Relaxed structures from a DFT study of interstitial C at the 30° Shockley partial in Ge (Fd-3m)

They can include metastable forms and reference structures, such as a clean host or a free molecule. Learned potentials proposed many of the starting structures, and made any amorphous part.

The defect in the dipole's cell (CGe576), relaxed in r2SCAN:
577
Lattice="21.4749 -19.7064 0.976 20.3655 19.7064 -0.8394 0 0 16.0607" pbc="T T T"
Ge 12.516 9.417 -0.334
Ge 28.771 10.258 -0.28
Ge 17.227 6.14 -0.161
Ge 26.492 6.968 -0.176
Ge 19.528 9.414 -0.151
Ge 26.471 9.417 -0.194
Ge 14.857 10.224 -0.215
Ge 14.883 12.691 -0.198
Ge 17.283 3.683 -0.088
Ge 24.242 3.687 -0.06
Ge 24.188 6.141 -0.125
Ge 19.548 6.956 -0.129
Ge 21.847 10.233 -0.145
Ge 21.855 12.691 -0.123
Ge 17.218 13.518 -0.138
Ge 24.169 13.514 -0.148
Ge 17.282 15.982 -0.068
Ge 24.208 15.971 -0.086
Ge 21.942 2.858 -0.04
Ge 19.62 16.808 -0.039
Ge 19.751 -0.418 0.093
Ge 26.649 -0.42 0.118
Ge 15.203 0.404 0.076
Ge 22.05 0.403 0.077
Ge 28.903 0.46 0.11
Ge 19.892 -2.873 0.197
Ge 12.938 -0.43 0.153
Ge 12.972 -2.9 0.285
Ge 26.878 -2.872 0.292
Ge 29.326 -6.959 0.437
Ge 10.748 -6.3 0.456
Ge 31.663 -6.111 0.541
Ge 10.743 -3.894 0.455
Ge 31.669 -3.618 0.499
Ge 8.41 -7.018 0.58
Ge 6.143 -2.892 0.695
Ge 34.039 -2.835 0.856
Ge 6.208 -0.408 0.867
Ge 3.953 0.429 0.956
Ge 41.257 -0.423 1.063
Ge 38.953 0.414 1.093
Ge 34.222 -0.368 1.245
Ge 4.233 2.886 1.19
Ge 6.603 3.687 1.276
Ge 6.648 6.153 1.366
Ge 34.554 3.775 1.478
Ge 34.577 6.213 1.531
Ge 8.997 6.936 1.581
Ge 11.348 10.261 1.646
Ge 32.248 3.02 1.749
Ge 13.715 6.132 1.75
Ge 29.931 7.067 1.72
Ge 29.929 9.492 1.719
Ge 9.603 -0.652 1.787
Ge 11.437 2.809 1.753
Ge 13.758 3.668 1.835
Ge 27.653 6.174 1.832
Ge 16.045 6.95 1.83
Ge 16.034 9.412 1.804
Ge 25.313 10.231 1.823
Ge 25.314 12.68 1.842
Ge 18.461 2.859 1.946
Ge 27.689 3.72 1.906
Ge 20.714 6.135 1.89
Ge 23.026 6.956 1.882
Ge 23.003 9.41 1.861
Ge 18.361 10.234 1.851
Ge 18.378 12.697 1.871
Ge 20.704 13.517 1.892
Ge 23.079 16.807 1.945
Ge 25.401 2.872 1.96
Ge 20.772 3.679 1.956
Ge 20.758 15.976 1.959
Ge 16.291 -0.42 2.138
Ge 23.21 -0.421 2.103
Ge 30.059 -0.396 2.102
Ge 11.752 0.382 2.133
Ge 18.591 0.406 2.1
Ge 25.489 0.415 2.096
Ge 18.754 -16.824 2.166
Ge 21.08 -15.991 2.152
Ge 21.132 -13.532 2.235
Ge 21.065 -3.694 2.217
Ge 16.424 -2.875 2.227
Ge 23.375 -2.875 2.23
Ge 16.521 -12.687 2.293
Ge 23.46 -12.712 2.256
Ge 23.477 -10.25 2.293
Ge 16.523 -10.237 2.325
Ge 18.834 -9.421 2.287
Ge 25.807 -9.437 2.345
Ge 18.811 -6.967 2.279
Ge 25.795 -6.973 2.33
Ge 14.174 -6.161 2.344
Ge 21.123 -6.15 2.272
Ge 14.131 -3.708 2.291
Ge 28.078 -3.687 2.341
Ge 32.22 0.646 2.341
Ge 28.124 -6.154 2.415
Ge 9.583 -3.008 2.429
Ge 30.397 -2.829 2.423
Ge 30.493 -10.285 2.515
Ge 11.893 -9.452 2.456
Ge 11.882 -7.015 2.478
Ge 32.845 -6.96 2.581
Ge 7.255 -6.212 2.608
Ge 7.278 -3.775 2.648
Ge 35.194 -6.17 2.768
Ge 35.239 -3.701 2.843
Ge 7.582 0.376 2.792
Ge 37.607 -2.898 2.923
Ge 2.828 -0.425 2.947
Ge 0.541 0.417 2.989
Ge 37.882 -0.436 3.117
Ge 35.624 0.407 3.165
Ge 7.802 2.823 3.265
Ge 35.695 2.887 3.421
Ge 10.177 6.077 3.625
Ge 33.426 7.019 3.562
Ge 10.174 3.582 3.685
Ge 31.097 3.895 3.726
Ge 31.088 6.304 3.708
Ge 12.513 6.933 3.729
Ge 12.518 9.417 3.682
Ge 26.495 6.981 3.845
Ge 26.473 9.431 3.826
Ge 14.856 10.23 3.795
Ge 28.777 10.267 3.752
Ge 14.881 12.7 3.811
Ge 14.952 2.852 3.889
Ge 28.868 2.898 3.897
Ge 17.276 3.674 3.932
Ge 17.222 6.133 3.857
Ge 24.193 6.145 3.894
Ge 19.543 6.954 3.887
Ge 19.527 9.413 3.862
Ge 21.847 10.234 3.87
Ge 21.861 12.694 3.889
Ge 17.219 13.513 3.882
Ge 24.179 13.516 3.865
Ge 24.229 15.975 3.924
Ge 21.945 2.863 3.98
Ge 24.245 3.69 3.962
Ge 17.276 15.974 3.952
Ge 19.613 16.805 3.979
Ge 22.218 -16.819 4.15
Ge 19.781 -0.416 4.11
Ge 26.637 -0.414 4.124
Ge 15.079 0.401 4.127
Ge 22.07 0.408 4.103
Ge 28.901 0.427 4.077
Ge 17.632 -15.98 4.201
Ge 24.558 -15.988 4.181
Ge 17.594 -3.696 4.236
Ge 19.896 -2.871 4.214
Ge 12.77 -0.454 4.232
Ge 17.669 -13.523 4.279
Ge 24.618 -13.527 4.266
Ge 19.985 -12.703 4.253
Ge 26.959 -12.717 4.338
Ge 19.992 -10.244 4.291
Ge 15.367 -9.42 4.344
Ge 22.312 -9.428 4.298
Ge 15.345 -6.97 4.339
Ge 22.292 -6.969 4.288
Ge 24.614 -6.156 4.321
Ge 17.651 -6.149 4.288
Ge 24.559 -3.697 4.26
Ge 12.974 -2.901 4.308
Ge 26.874 -2.864 4.309
Ge 13.066 -10.257 4.429
Ge 26.986 -10.247 4.367
Ge 29.335 -6.951 4.448
Ge 29.326 -9.435 4.492
Ge 10.699 -6.167 4.483
Ge 31.674 -6.098 4.545
Ge 10.685 -3.705 4.488
Ge 31.689 -3.602 4.488
Ge 8.4 -6.999 4.608
Ge 6.187 -2.924 4.701
Ge 6.402 -0.457 4.809
Ge 34.086 -2.863 4.851
Ge 4.1 0.409 4.915
Ge 32.315 0.641 4.922
Ge 41.249 -0.428 5.125
Ge 34.467 -0.422 5.156
Ge 38.974 0.416 5.173
Ge 4.255 2.877 5.192
Ge 6.616 3.678 5.27
Ge 6.657 6.149 5.369
Ge 34.59 3.781 5.458
Ge 34.592 6.218 5.538
Ge 32.298 2.992 5.62
Ge 9.003 6.937 5.59
Ge 29.94 9.467 5.743
Ge 11.348 10.267 5.659
Ge 11.405 2.792 5.783
Ge 13.702 6.122 5.77
Ge 27.66 6.166 5.844
Ge 16.036 6.944 5.845
Ge 29.95 7.032 5.751
Ge 16.03 9.408 5.815
Ge 25.309 10.23 5.844
Ge 13.739 3.651 5.856
Ge 27.707 3.713 5.898
Ge 20.714 6.138 5.905
Ge 23.025 6.958 5.898
Ge 23 9.412 5.878
Ge 18.36 10.227 5.865
Ge 18.384 12.688 5.885
Ge 25.306 12.679 5.866
Ge 20.709 13.514 5.904
Ge 30.284 -0.356 5.983
Ge 18.464 2.861 5.962
Ge 25.417 2.869 5.975
Ge 20.773 3.682 5.973
Ge 20.767 15.973 5.967
Ge 23.091 16.808 5.951
Ge 16.323 -0.421 6.11
Ge 23.228 -0.418 6.136
Ge 18.612 0.408 6.094
Ge 25.519 0.413 6.125
Ge 18.76 -16.816 6.188
Ge 21.083 -15.982 6.174
Ge 21.068 -3.691 6.235
Ge 16.428 -2.877 6.235
Ge 23.379 -2.873 6.247
Ge 21.135 -13.524 6.253
Ge 16.533 -12.681 6.303
Ge 23.461 -12.701 6.274
Ge 16.528 -10.232 6.34
Ge 23.483 -10.24 6.309
Ge 18.839 -9.417 6.304
Ge 18.813 -6.963 6.298
Ge 25.81 -6.959 6.343
Ge 21.126 -6.147 6.29
Ge 14.136 -3.712 6.312
Ge 28.111 -3.661 6.347
Ge 11.575 0.357 6.256
Ge 11.895 -9.457 6.442
Ge 25.814 -9.425 6.362
Ge 11.886 -7.022 6.441
Ge 14.179 -6.165 6.352
Ge 28.143 -6.134 6.425
Ge 30.447 -2.8 6.418
Ge 30.495 -10.283 6.528
Ge 32.842 -6.953 6.595
Ge 7.243 -6.212 6.639
Ge 9.55 -2.996 6.58
Ge 7.253 -3.777 6.703
Ge 35.194 -6.178 6.785
Ge 35.245 -3.714 6.866
Ge 37.602 -2.896 6.943
Ge 2.915 -0.424 6.91
Ge 7.389 0.414 6.918
Ge 0.636 0.418 6.964
Ge 37.808 -0.425 7.16
Ge 35.534 0.455 7.203
Ge 9.528 -0.644 7.253
Ge 7.764 2.846 7.299
Ge 35.675 2.919 7.441
Ge 10.167 6.083 7.644
Ge 33.434 7.018 7.572
Ge 10.153 3.59 7.707
Ge 31.17 3.716 7.715
Ge 31.14 6.175 7.703
Ge 12.505 6.937 7.745
Ge 12.514 9.421 7.697
Ge 26.472 9.415 7.84
Ge 14.858 10.224 7.809
Ge 28.771 10.256 7.758
Ge 14.887 12.691 7.822
Ge 14.965 2.852 7.901
Ge 28.884 2.9 7.896
Ge 17.279 3.685 7.945
Ge 17.225 6.143 7.872
Ge 24.19 6.14 7.908
Ge 19.545 6.959 7.904
Ge 26.495 6.965 7.857
Ge 19.525 9.417 7.882
Ge 21.844 10.236 7.888
Ge 21.852 12.694 7.911
Ge 17.225 13.509 7.891
Ge 24.166 13.517 7.886
Ge 24.205 15.974 7.948
Ge 29.098 0.457 8.018
Ge 21.948 2.859 7.994
Ge 24.25 3.686 7.972
Ge 17.291 15.97 7.959
Ge 19.63 16.806 7.989
Ge 19.757 -0.417 8.135
Ge 26.788 -0.406 8.096
Ge 15.196 0.404 8.11
Ge 22.06 0.405 8.123
Ge 22.238 -16.817 8.159
Ge 17.628 -15.978 8.221
Ge 24.575 -15.987 8.186
Ge 19.893 -2.871 8.23
Ge 12.933 -0.43 8.186
Ge 17.668 -13.519 8.296
Ge 24.627 -13.526 8.275
Ge 19.985 -12.699 8.271
Ge 26.968 -12.722 8.348
Ge 19.998 -10.241 8.306
Ge 22.318 -9.422 8.314
Ge 22.303 -6.963 8.302
Ge 17.642 -6.147 8.305
Ge 24.627 -6.147 8.334
Ge 17.589 -3.692 8.253
Ge 24.578 -3.686 8.27
Ge 12.97 -2.9 8.316
Ge 26.902 -2.861 8.317
Ge 13.052 -10.242 8.443
Ge 26.99 -10.249 8.38
Ge 15.363 -9.425 8.36
Ge 15.336 -6.974 8.357
Ge 29.328 -9.433 8.506
Ge 29.337 -6.948 8.462
Ge 10.746 -6.299 8.488
Ge 10.741 -3.893 8.487
Ge 31.688 -3.593 8.504
Ge 8.409 -7.019 8.617
Ge 31.673 -6.09 8.563
Ge 6.14 -2.888 8.73
Ge 34.082 -2.864 8.863
Ge 6.201 -0.404 8.902
Ge 3.944 0.43 8.992
Ge 41.336 -0.429 9.097
Ge 39.065 0.417 9.128
Ge 34.388 -0.416 9.158
Ge 4.232 2.888 9.222
Ge 6.602 3.687 9.306
Ge 6.648 6.154 9.396
Ge 34.577 3.779 9.497
Ge 34.595 6.215 9.554
Ge 8.997 6.939 9.611
Ge 32.299 2.963 9.741
Ge 29.962 7.008 9.716
Ge 29.945 9.45 9.734
Ge 11.347 10.271 9.676
Ge 9.597 -0.651 9.82
Ge 11.434 2.81 9.783
Ge 13.712 6.135 9.78
Ge 16.03 9.419 9.836
Ge 13.755 3.67 9.866
Ge 27.723 3.7 9.913
Ge 20.714 6.136 9.921
Ge 27.671 6.156 9.852
Ge 16.041 6.956 9.862
Ge 23.026 6.956 9.913
Ge 23.002 9.411 9.892
Ge 18.358 10.235 9.884
Ge 25.313 10.23 9.854
Ge 18.374 12.697 9.908
Ge 25.313 12.68 9.873
Ge 20.7 13.518 9.927
Ge 18.461 2.861 9.977
Ge 25.43 2.866 9.98
Ge 20.773 3.68 9.986
Ge 20.754 15.976 9.995
Ge 23.076 16.808 9.979
Ge 23.281 -0.416 10.123
Ge 30.203 -0.385 10.092
Ge 18.588 0.407 10.132
Ge 25.593 0.412 10.093
Ge 18.771 -16.817 10.199
Ge 21.091 -15.985 10.185
Ge 21.076 -3.688 10.246
Ge 16.288 -0.421 10.169
Ge 11.747 0.383 10.164
Ge 32.432 0.565 10.233
Ge 21.14 -13.525 10.266
Ge 16.534 -12.68 10.322
Ge 23.466 -12.706 10.287
Ge 23.484 -10.244 10.324
Ge 18.841 -9.415 10.317
Ge 18.818 -6.961 10.308
Ge 21.131 -6.144 10.301
Ge 14.13 -3.71 10.321
Ge 16.423 -2.876 10.258
Ge 23.391 -2.871 10.256
Ge 16.53 -10.231 10.355
Ge 25.814 -9.431 10.375
Ge 25.807 -6.966 10.358
Ge 14.174 -6.164 10.374
Ge 28.137 -6.145 10.443
Ge 28.11 -3.677 10.362
Ge 30.434 -2.819 10.448
Ge 30.494 -10.281 10.545
Ge 11.896 -9.457 10.483
Ge 11.882 -7.019 10.507
Ge 9.581 -3.007 10.46
Ge 32.841 -6.948 10.613
Ge 7.253 -6.212 10.641
Ge 7.276 -3.774 10.681
Ge 35.2 -6.185 10.793
Ge 7.576 0.377 10.826
Ge 35.252 -3.726 10.869
Ge 37.621 -2.908 10.948
Ge 2.831 -0.425 10.996
Ge 0.546 0.415 11.047
Ge 37.982 -0.456 11.123
Ge 35.753 0.399 11.089
Ge 7.801 2.824 11.297
Ge 35.698 2.868 11.442
Ge 33.43 7.013 11.582
Ge 10.172 3.583 11.716
Ge 31.12 3.843 11.725
Ge 10.176 6.079 11.656
Ge 31.103 6.264 11.728
Ge 12.515 9.421 11.712
Ge 12.511 6.936 11.759
Ge 14.853 10.235 11.831
Ge 28.786 10.245 11.765
Ge 14.951 2.853 11.918
Ge 28.879 2.896 11.932
Ge 17.219 6.136 11.887
Ge 24.2 6.14 11.918
Ge 19.541 6.955 11.918
Ge 26.505 6.969 11.865
Ge 19.525 9.414 11.895
Ge 26.478 9.421 11.85
Ge 21.845 10.235 11.901
Ge 14.873 12.706 11.852
Ge 21.859 12.694 11.922
Ge 17.212 13.515 11.919
Ge 24.178 13.516 11.897
C 32.696 0.022 12.048
Ge 21.954 2.861 12.003
Ge 17.274 3.677 11.96
Ge 24.256 3.684 11.979
Ge 17.267 15.976 11.994
Ge 24.226 15.975 11.957
Ge 19.604 16.805 12.017
Ge 19.797 -0.416 12.127
Ge 22.095 0.407 12.111
Ge 29.022 0.429 12.094
Ge 22.22 -16.819 12.185
Ge 17.632 -15.982 12.236
Ge 24.559 -15.988 12.215
Ge 19.9 -2.871 12.241
Ge 26.718 -0.41 12.155
Ge 15.076 0.401 12.155
Ge 17.67 -13.524 12.31
Ge 24.618 -13.527 12.299
Ge 19.986 -12.702 12.285
Ge 19.995 -10.242 12.321
Ge 22.316 -9.425 12.328
Ge 22.298 -6.965 12.317
Ge 24.622 -6.152 12.349
Ge 17.652 -6.15 12.317
Ge 17.597 -3.696 12.265
Ge 24.573 -3.691 12.287
Ge 12.973 -2.902 12.337
Ge 26.897 -2.868 12.331
Ge 12.768 -0.455 12.261
Ge 26.959 -12.716 12.369
Ge 26.986 -10.247 12.398
Ge 15.367 -9.422 12.373
Ge 15.346 -6.972 12.369
Ge 13.067 -10.262 12.456
Ge 29.325 -9.434 12.523
Ge 29.339 -6.951 12.479
Ge 10.7 -6.17 12.511
Ge 10.684 -3.708 12.518
Ge 31.694 -3.582 12.51
Ge 8.405 -7.015 12.629
Ge 31.672 -6.082 12.585
Ge 6.185 -2.923 12.733
Ge 6.4 -0.457 12.847
Ge 34.098 -2.921 12.888
Ge 34.379 -0.484 12.883
Ge 4.099 0.408 12.958
Ge 41.221 -0.429 13.181
Ge 38.931 0.408 13.238
Ge 4.254 2.877 13.226
Ge 6.615 3.678 13.302
Ge 6.656 6.148 13.401
Ge 31.959 0.805 13.542
Ge 34.596 3.773 13.498
Ge 34.584 6.216 13.564
Ge 9.002 6.936 13.622
Ge 11.346 10.265 13.692
Ge 11.405 2.792 13.813
Ge 32.249 3.166 13.784
Ge 13.702 6.122 13.799
Ge 29.952 7.02 13.77
Ge 16.029 9.411 13.849
Ge 29.94 9.457 13.764
Ge 13.739 3.651 13.886
Ge 27.699 3.709 13.93
Ge 20.717 6.136 13.932
Ge 27.66 6.163 13.872
Ge 16.035 6.946 13.877
Ge 23.028 6.955 13.922
Ge 23.002 9.409 13.904
Ge 18.359 10.229 13.898
Ge 25.312 10.226 13.868
Ge 18.38 12.691 13.919
Ge 25.308 12.675 13.893
Ge 20.706 13.515 13.937
Ge 18.466 2.86 13.987
Ge 25.41 2.868 14.002
Ge 20.776 3.68 13.996
Ge 20.762 15.974 14.002
Ge 23.087 16.807 13.984
Ge 16.327 -0.422 14.133
Ge 23.232 -0.421 14.148
Ge 18.617 0.407 14.111
Ge 25.524 0.412 14.135
Ge 18.751 -16.824 14.223
Ge 21.076 -15.988 14.208
Ge 21.13 -13.529 14.286
Ge 16.527 -12.683 14.334
Ge 23.456 -12.706 14.306
Ge 23.477 -10.246 14.34
Ge 18.837 -9.419 14.334
Ge 18.812 -6.965 14.328
Ge 21.125 -6.149 14.318
Ge 14.137 -3.713 14.341
Ge 21.068 -3.692 14.262
Ge 16.429 -2.877 14.263
Ge 23.38 -2.875 14.272
Ge 30.061 -0.447 14.261
Ge 11.579 0.357 14.286
Ge 16.525 -10.233 14.371
Ge 25.808 -9.434 14.393
Ge 25.799 -6.971 14.375
Ge 14.179 -6.167 14.381
Ge 28.09 -3.688 14.383
Ge 11.895 -9.461 14.469
Ge 11.886 -7.025 14.469
Ge 28.13 -6.155 14.458
Ge 30.432 -2.872 14.472
Ge 30.493 -10.285 14.559
Ge 32.835 -6.957 14.627
Ge 9.551 -2.998 14.609
Ge 7.247 -6.218 14.661
Ge 7.256 -3.783 14.729
Ge 35.182 -6.178 14.836
Ge 35.236 -3.714 14.928
Ge 2.898 -0.425 14.95
Ge 7.397 0.414 14.948
Ge 37.58 -2.886 14.982
Ge 0.611 0.415 15.012
Ge 37.63 -0.406 15.182
Ge 35.272 0.456 15.18
Ge 9.533 -0.646 15.282
Ge 7.766 2.846 15.33
Ge 35.644 2.896 15.489
Ge 33.424 7.019 15.607
Ge 10.155 3.589 15.737
Ge 10.168 6.082 15.675
Ge 31.092 3.821 15.832
Ge 31.101 6.253 15.783
Ge 12.507 6.934 15.776
Ge 14.967 2.851 15.93
Ge 28.836 2.913 15.956
Ge 22.232 -16.82 16.191
Ge 24.57 -15.99 16.218
Ge 17.606 -15.99 16.251
Ge 17.653 -13.53 16.327
Ge 24.623 -13.53 16.306
Ge 19.973 -12.708 16.302
Ge 19.99 -10.248 16.337
Ge 22.31 -9.43 16.345
Ge 22.293 -6.971 16.333
Ge 17.641 -6.148 16.334
Ge 17.588 -3.693 16.282
Ge 24.559 -3.698 16.303
Ge 26.964 -12.726 16.379
Ge 26.985 -10.255 16.411
Ge 15.36 -9.424 16.391
Ge 15.334 -6.974 16.387
Ge 24.615 -6.157 16.366
Ge 13.049 -10.24 16.474
Ge 29.323 -9.442 16.538
